Computed values

At the r2SCAN meta-GGA level, Nb substituting for Co in VCo3 (Pm-3m) (1 in 24) shows a density of states within about 0.4 eV of the Fermi energy of 0.873 states/eV per atom.

According to HSE06 hybrid DFT, Ge substituting for Sb (GeSb) in Y₈Sb₃Te₄S (#166) (1-in-6 replacement) has a density of states within about 0.4 eV of the Fermi energy of 0.357 states/eV per atom.